SrBi<sub>3</sub> in Pm-3m, #221 was studied in PBEsol (remark: without LO-TO splitting), where its highest optical phonon frequency at Γ equals 121 cm⁻¹.